Calculated properties

r2SCAN run on Ba8ZnGa2 (C2/m) (remark: without LO-TO splitting) finished: highest Γ-point phonon frequency = 109 1/cm
PBEsol run on Y2CF2, (11-20) film, about 7 Å thick (on the ordered crystal's own axes), with Lu for the outermost Y finished: electron affinity = 2.12 eV
optB88-vdW run on Rb4Mg4Bi3As (I4mm) (remark: doubtful: it includes the strain energy of another functional's geometry) finished: energy of mixing ΔE_mix (reference states: RbMgAs and RbMgBi, both in space group P4/nmm) = 13.63 meV/atom
r2SCAN run on Ti3B4 (C2/m), Cd_Ti center (7-fold site), sublattice concentration 1/15 finished: average DOS within approximately ±0.4 eV of the Fermi level = 0.346 states/eV per atom
r²SCAN-L run on CaMg14Zr (P4/mmm), V_Mg⁰ center (site 2 of 5), 32-atom host supercell finished: average DOS within approximately ±0.4 eV of the Fermi level = 0.605 states/eV per atom
PBEsol run on ScZr2Bi (Cmcm), (110) surface plane, film thickness 8.3 Å finished: average DOS within approximately ±0.2 eV of the Fermi level = 1.335 states/eV per atom
AM05 run on LaPtNi2Pd2 (Cmmm) finished: average DOS within approximately ±0.4 eV of the Fermi level = 1.012 states/eV per atom
PBEsol run on Li3Tl2Br5 (C2/m), V_Br⁰ center (site 1 of 3), 30-atom host supercell finished: total spin moment ms of the cell = 1 μB, maximum spin magnetic moment on a single atom = 0.061 μB
LDA run on Nb4Mo (I4/m), (110) surface plane, film thickness 20.6 Å finished: work function φ = 3.40 eV
r2SCAN run on SrTlO2Br (P2_1/m), (010) surface plane, film thickness 8.7 Å finished: electron affinity = 3.31 eV
PBEsol run on ZrCd3 (Pm-3m), V_Cd⁰ center, 32-atom host supercell finished: average DOS within approximately ±0.4 eV of the Fermi level = 0.798 states/eV per atom
HISS run on BaOsF6 (R-3m), (11-20) surface plane, film thickness 7.5 Å finished: electron affinity = 4.14 eV
PBEsol run on YScInN3 (P4/nmm), (100) surface plane, film thickness 9.9 Å finished: electron affinity = 3.41 eV
MACE-MPA-0 (machine-learned potential) run on Cs2PbF6 (P-3m1), neutral Pb interstitial, 27-atom cell, from the pure elements finished: formation energy E_f = -1.62 eV
LDA run on VSe2, nanosheet (remark: doubtful: the moment doesn't fit the electron count, so bands are partly filled on this k-mesh) finished: maximum spin magnetic moment on a single atom = 1.021 μB
r2SCAN run on PtAg4 (R-3m) finished: cell length a = 2.846 Å, lattice parameter c = 35.61 Å